monoclinic WTiSbAs3(001) surface (space group C2/m), slab: large / the study of adsorption in BEEF-vdW (on RPBE's structures) / spread of the adsorption energy of H over BEEF-vdW's ensemble 0.10 eV / spread of the adsorption energy of CO over BEEF-vdW's ensemble 0.13 eV / spread of the adsorption energy of H less that of CO over BEEF-vdW's ensemble 0.14 eV
C49 TiSi2(131) surface, slab: large / the study of adsorption in BEEF-vdW (on RPBE's structures) / spread of the adsorption energy of H over BEEF-vdW's ensemble 0.06 eV / spread of the adsorption energy of N over BEEF-vdW's ensemble 0.28 eV / spread of the adsorption energy of H less that of N over BEEF-vdW's ensemble 0.25 eV
tetragonal NiLaGe3(100) surface (space group I4mm) / the study of adsorption in BEEF-vdW (on RPBE's structures) / spread of the adsorption energy of H over BEEF-vdW's ensemble 0.07 eV / spread of the adsorption energy of CH3 over BEEF-vdW's ensemble 0.14 eV / spread of the adsorption energy of H less that of CH3 over BEEF-vdW's ensemble 0.10 eV
MgHf2N3 (space group P-3m1), (10-12) surface, slab: large / the study of adsorption in BEEF-vdW (on RPBE's structures) / spread of the adsorption energy of H over BEEF-vdW's ensemble 0.25 eV